Simulation summary

formula  symmetry  functional  formation energy [eV per atom]
Mg3Ir2ZnSi2  P3m1  r2SCAN meta-GGA  -0.61